[r2SCAN+rVV10] freestanding Hf0.5Zr0.5O2 membrane with (100) faces and 6 cation layers, derived from the centrosymmetric Pbcn polymorph, indexing cell: 4.9 × 5.7 × 5.2 Å, cation order: alternating Hf/Zr planes, biaxial strain: -1.5%, adsorbates: none (remark: not checked against measurements; it may have no barrier to the lower form; only metastable): avg. cation Bader charge, cation layer no. 1 from higher-vacuum-level surface = 2.57 e, avg. cation Bader charge, cation layer no. 2 from higher-vacuum-level surface = 2.65 e, avg. cation Bader charge, cation layer no. 3 from higher-vacuum-level surface = 2.67 e, avg. cation Bader charge, cation layer no. 4 from higher-vacuum-level surface = 2.68 e, avg. cation Bader charge, cation layer no. 5 from higher-vacuum-level surface = 2.66 e, avg. cation Bader charge, cation layer no. 6 from higher-vacuum-level surface = 2.56 e
[r2SCAN+rVV10] unsupported (111) nanosheet comprising 5 cationic layers of orthorhombic Pca21-ZrO2, polar axis c, in-plane lattice relaxed, with areas as cut, with 1 × (OH⁻ added on the positive face and H⁺ added on the negative face) per 46 Å² cell (remark: not checked against measurements): average cation Bader charge in cation layer 1 (counted from the positive polar surface) = 2.65 e, average cation Bader charge in cation layer 2 (counted from the positive polar surface) = 2.68 e, average cation Bader charge in cation layer 3 (counted from the positive polar surface) = 2.68 e, average cation Bader charge in cation layer 4 (counted from the positive polar surface) = 2.68 e, average cation Bader charge in cation layer 5 (counted from the positive polar surface) = 2.65 e
[r2SCAN+rVV10] freestanding polar orthorhombic (Pmn2_1) HfO2 (100) slab with 3 cation layers, indices in the a, b, c = 3.4, 5.1, 3.8 Å setting, adsorbate-free (remark: not checked against measurements; it may have no barrier to the lower form; only metastable): average cation Bader charge in cation layer 1 from the surface (averaged over both surfaces) = 2.57 e, average cation Bader charge in cation layer 2 from the surface (averaged over both surfaces) = 2.64 e